Simulation summary

[r2SCAN] hexagonal Ti₅Co (P6₃/mmc, #194): DOS(EF) = 1.15 per eV per atom
[r2SCAN] Nb14MoPd (P4/mmm): DOS(EF) = 0.91 per eV per atom